At the PET-OMat-S+D3(BJ) (machine-learned potential) level, α-Zr2N2S (-1.2% isotropic strain within the (11-20) plane) (remark: without LO-TO splitting) shows a top zone-centre optical mode of 597 cm⁻¹.